Calculated properties

With vdW-DF-cx, we obtain for AgCu4Sn [F-43m] an enthalpy of formation of 0.01 eV/atom.
With PBEsol, we obtain for KNa2P [Pmmn] an enthalpy of formation of -0.29 eV/atom.
Calculations on Rh5Ir [P4/mmm] with HSE06 (remark: doubtful: it includes the strain energy of another functional's geometry) yield an enthalpy of formation of 0.00 eV/atom.
With r²SCAN, we obtain for LiSnBr3 [P21/m] an enthalpy of formation of -1.27 eV/atom.